Simulation summary

non-crystalline Ga₂O₃, Ga atom (bonded to 6 O; to 5 O without the defect; 3.90 Å from the defect) at interstitial H (charge -1; as H on metal; nearest metals Ga at 1.5 Å, Ga at 2.2 Å, Ga at 2.7 Å, Ga at 2.8 Å and Ga at 2.9 Å); r2SCAN meta-GGA (remark: such values missed their lab check; a learned potential made the glass; usually not the lowest form at this charge); ⁷¹Ga QCC (C_Q) -10.5 MHz; EFG asymmetry parameter η 0.63
outward diffusion of C at the Sc-terminated ScSi(010) surface, axes c < a < b, 1.7 C atoms/nm², from its most stable site up to 2.15 Å deep to that on the surface; r2SCAN+rVV10 + harmonic transition-state theory on rescaled rev-vdW-DF2 geometries and vibrations (remark: not checked against measurements; a host atom moved far off its site; run without spin, though it may be magnetic); lg(k/s⁻¹) at 200 °C -1.8; lg(k/s⁻¹) at 300 °C 0.7; lg(k/s⁻¹) at 400 °C 2.5
4H-SiC substrate with its polar faces covered by nitrided SiO₂, Si atom (bonded to 4 C at 1.86 to 1.95 Å; 2.5 Å from the defect's centre; 0.7 Å into the 4H-SiC from the interface at the Si face (0001) of 4H-SiC) at interstitial H (charge 0; spin moment 1 μB; 1.1 Å into the amorphous SiO2 from the interface at the Si face (0001) of 4H-SiC) in a stack; PBEsol ΔSCF on HSE06 geometries (remark: atoms' shifts narrowly missed their lab check; one small model of the interface; the frozen core made Si's shifts 12% too large in test molecules); initial-state part of ΔEB(Si 2p) w.r.t. the mean EB of interior sites in 4H-SiC with the defect absent -0.12 eV; core-hole screening component of the silicon 2p XPS shift from the mean peak position inside the 4H-SiC without the defect 0.08 eV
gaseous Rh(CH3O)3F3; r2SCAN-D4//ωB97X-D3(BJ) (remark: the doublet is spin-contaminated, so the true gap may be twice this); energy of the S = 1/2 state relative to the S = 3/2 state 1.1 kJ/mol
hydroxylated MgO(111), with 13.1 bridging OH per nm², C atom (in C5H7O2, which has no bond to the surface; bonded to H and 2 C) of reacted acetylacetone (enol) (split into C5H7O2 (with no bond to the surface) and H (on O)), coverage 1.09 per nm²; PBEsol ΔSCF on r2SCAN+rVV10 geometries (remark: other products may be lower); C 1s core ionization energy (relative to the vacuum level of the surface with no adsorbate, calibrated using one experimental peak) 287.55 eV
diamond cubic elemental silicon, Al(Si)-Al(Si), μ_tot(q = -1) = 1 μB, μ_tot(q = -2) = 0 μB; DD-r2SCAN (remark: the pair isn't bound at some charges; such values missed their lab check); energy released on relaxing charge state -1 from the equilibrium geometry of charge state -2 to its own 0.18 eV; Huang–Rhys factor in charge state -1, starting from the geometry of charge state -2 6.3; energy of the effective phonon mode at charge -1, 1D configuration coordinate for the -1/-2 transition 29 meV; energy released on relaxing charge state -2 from the equilibrium geometry of charge state -1 to its own 0.19 eV; Huang–Rhys factor in charge state -2, starting from the geometry of charge state -1 5.9; energy of the effective phonon mode at charge -2, 1D configuration coordinate for the -1/-2 transition 33 meV
the reaction chd* → cyclo[CH2CHCHCHCHCH]* + H* on Mo(110) precovered with 2.3 (EtCp) per nm², 1.75 nm² cell, chd: 1,3-cyclohexadiene; optB88-vdW//rev-vdW-DF2 (remark: the same calculation in rev-vdW-DF2 missed its lab check on clean surfaces' barriers; the clean surface's cell may differ in width); difference in gas-referenced transition-state energy between the covered and clean surfaces (covered − clean) 1.45 eV
3C-carborundum (F4̄3m), Pt(Si) center, 3C polytype, charge -1, spin 3/2, about Td symmetry, nucleus: Si with 4 C at 1.87 to 1.89 Å, 6.17 Å from the atom with the most spin, mean of 12 alike; DD-PBE0 on HSE06 geometries (remark: the isotropic part lacks core polarization); ²⁹Si isotropic hf coupling (Axx + Ayy + Azz)/3 -0.57 MHz; silicon-29 dipolar hyperfine coupling constant (A∥ − A_iso)/2 -0.27 MHz
reaction Rh(C2H4)2(Cp)* → Rh(C2H4)(Cp)* + C2H4* on Rh(211) precovered with 1.7 (Cp) per nm², slab area 1.78 × 10⁻¹⁴ cm² per cell; harmonic transition-state theory on RPBE//rev-vdW-DF2 (remark: the layer rearranges into a higher form than its reference, and a lower one may exist; the search may have missed a lower arrangement of the layer; may be too fast, as any rise to the separated fragments isn't counted); log10(sr) at 300 °C, with sr the reactive sticking coefficient without blocking by the layer -14.3
initially bare TiN(100), after adding 8.4 Cl per nm², one impact of a neutral 25 eV Ar atom, incident along the normal, on a line that passes 1.36 Å from Cl 2.2 Å above the top and 1.01 Å from N 0.3 Å below the top, slab at 0 K; RPBE on r2SCAN geometries (remark: not checked against measurements; one trajectory, not a mean); net energy change of the relaxed slab plus any departed species at rest, relative to the pristine slab and the free projectile 1.00 eV
amorphous oxide of In and Zn in the atomic ratio 2:1, O atom (neighbours In at 2.11 Å (which has 5 O), In at 2.13 Å (5 O), In at 2.32 Å (5 O), In at 2.33 Å (6 O)), sample 3, generated by quenching, no defect introduced, smeared by 1 eV, energy axis anchored to the peak position measured for ZnO; r2SCAN with half a core hole (remark: such values missed their lab check; a learned potential made the glass); O K-edge onset energy (σ = 0.25 Mb) 531.42 eV; center of mass of the O K-edge XAS spectrum between 528 and 548 eV 538.11 eV; photon energy of the 1st of 3 absorption maxima at the oxygen K edge 533.4 eV; position of the 2nd of 3 oxygen K-edge absorption peaks 536.2 eV; photon energy at the 3rd of 3 O K-edge absorption maxima 541.7 eV
Si-substituted rutile GeO₂ (P42/mnm) ([Si] = 7.5×10²⁰ cm⁻³, 2.08% of Ge sites), periodic neutral impurities, r2SCAN lattice of the undoped host, spin-orbit coupling neglected; TASK on r2SCAN geometries (remark: not checked against measurements); dopant-induced VB edge shift (host-core reference) 0.015 eV; VBM spectral weight 99 %; percentage contribution of silicon to the valence band maximum (VBM) 0.0 %; host-core-aligned shift of the conduction band minimum (CBM) with doping 0.018 eV; spectral weight retained by the conduction band edge 100 %; Si contribution to the conduction band minimum 0.5 %
Cu atom replacing W at the coincident-lattice interface between tetragonal WSi₂(110) and the Si-terminated (111) face of 3C-SiC, areal solute density 1/0.71 nm⁻², commensurate 4:9 surface cells, θ = 0.2°, ε(SiC) = -1.7%, -2.5%; RPBE (remark: the same calculation in r2SCAN missed its lab check; an idealized interface, with no sites tried inside the SiC); Rice-Wang change in work of separation per solute atom, solute on the WSi₂ fracture surface (negative if embrittling) -1.15 eV
monoclinic ZrO2 (P21/c), Sr on Zr's site next to Ta on Zr's site, in its lowest form at each charge; r2SCAN meta-GGA (remark: one charge would lose its carrier to a band; not checked against measurements); double acceptor level (2−/−) above Ev 4.18 eV; pressure coefficient of ε(-1/-2) − EV 16 meV/GPa; d[EC − ε(-1/-2)]/dP -16 meV/GPa
gaseous MoF2(NH2), name: amidodifluoromolybdenum; binary-encounter-Bethe (BEB) theory on G0W0 levels//ωB97X-D3(BJ) (remark: not checked against measurements); total electron impact ionisation cross-section at 10 eV 0.129 Å²; total electron impact ionisation cross-section at 12 eV 0.562 Å²; total electron impact ionisation cross-section at 15 eV 1.37 Å²; total electron impact ionisation cross-section at 20 eV 3.44 Å²; total electron impact ionisation cross-section at 30 eV 6.43 Å²; total electron impact ionisation cross-section at 50 eV 9.17 Å²
SiH₃N(CH₃)₂* → N(CH₃)₂* + SiH₃* on Cl-precovered (8.5 nm⁻²) Co/Si-terminated CoSi(100), slab area 1.17 × 10⁻¹⁴ cm² per cell; RPBE//rev-vdW-DF2 (remark: the surface itself rearranges; the layer rearranges into a higher form than its reference, and a lower one may exist; a lower path, on which other bonds change too, may exist; only an estimate, as no saddle converged); energy of the activated complex relative to the reactant in the gas phase 5.65 eV
MoN (molybdenum mononitride) (Pnma), He interstitial migration, along [010], the fastest diffusion direction; r2SCAN + harmonic transition-state theory (remark: not checked against measurements; most of the impurity would be trapped at vacancies, so a measured diffusivity would be lower); log₁₀[D(100 °C)/(m² s⁻¹)] -19.8; log₁₀[D(400 °C)/(m² s⁻¹)] -13.8; log₁₀[D(800 °C)/(m² s⁻¹)] -11.1; activation energy for diffusion from the Arrhenius slope at 400 °C 0.99 eV; log10 D0 (D0 in m²/s, T = 400 °C) -6.4
amorphous Al2O3 on amorphous InGaZnO4, O atom (bonded to 1 Ga at 1.89 Å, 2 Zn at 2.05 to 2.06 Å and 1 In at 2.29 Å; 2.5 Å from the defect's centre; 5.7 Å into the amorphous InGaZnO4 from the other interface) at an O vacancy (charge 0; 6.4 Å into the amorphous InGaZnO4 from the interface) in a stack; HSE06 ΔSCF (remark: atoms' shifts narrowly missed their lab check; one small model of the interface); O 1s binding energy shift relative to the average inside the defect-free amorphous InGaZnO₄ 0.03 eV
Aurivillius-phase strontium bismuth tantalum oxide (Cmc2₁), Zn(Bi) center, chemical potentials referenced to the elemental phases; rev-vdW-DF2 with HSE06 band edges (remark: not checked against measurements); energy of defect formation with the Fermi level at the gap centre 1.21 eV; favored charge state for the Fermi level at the gap center -1 e
amorphous multicomponent oxide with In, Ga and Zn cations in a mole ratio of 2:1:2, O atom (of a hydroxyl; neighbours Zn at 1.98 Å (which has 4 O), In at 2.31 Å (5 O), In at 2.49 Å (5 O); H at 0.978 Å; 0.98 Å from the defect) at interstitial H (charge -1; as a hydroxyl; nearest metals Zn at 2.4 Å, In at 2.5 Å, Zn at 2.7 Å, In at 2.9 Å and In at 3.0 Å); r2SCAN meta-GGA (remark: such values missed their lab check; a learned potential made the glass; it may ionize in a larger cell; metals trap two of the electrons, and in HSE06 such forms are almost never as stable as charge +1); ¹⁷O C_Q -5.24 MHz; EFG asymmetry parameter η 0.20
gas-phase proton-transfer reaction SnClI + HI → SnI₂ + HCl; ωB97X-D3(BJ); S(products) − S(reactants) at 298 K and 1 bar -9.3 J/(mol K); zero-point energy difference (products minus reactants) 2.5 kJ/mol
formation of SiH₂Cl and GeH₃Cl from SiH₂Cl₂ and GeH₃ via gas-phase abstraction; PBE0-D3(BJ)//ωB97X-D3(BJ) (remark: the same calculation in ωB97M-V missed its lab check on activation energies); enthalpy of the doublet transition state relative to the separated reactants at 298 K 73.2 kJ/mol
gaseous SbCl2(NEt2), name: dichloro(diethylamido)antimony; ωB97X-D3(BJ); centre-to-ligand Sb–Cl distance 2.343 angstrom; R_Sb–N 1.963 angstrom; chlorine–antimony–chlorine angle 93 degrees; Cl-Sb-N bond angle (min.) 97 degrees; maximum bond angle θ(Cl-Sb-N) 99 degrees
H_i in a-In-Sn-O (In:Sn = 1:1), mean value over the sites; DD-PBE0 + transition-state theory with r2SCAN prefactors (remark: a learned potential made the glass; not checked against measurements); log10 k_hop(100 °C) in s⁻¹, minimum-Ea H⁺ transfer to a neighbouring O, defect charge +1 3.5; log10 k_hop(250 °C) in s⁻¹, minimum-Ea H⁺ transfer to a neighbouring O, defect charge +1 6.3; log10 k_hop(400 °C) in s⁻¹, minimum-Ea H⁺ transfer to a neighbouring O, defect charge +1 7.8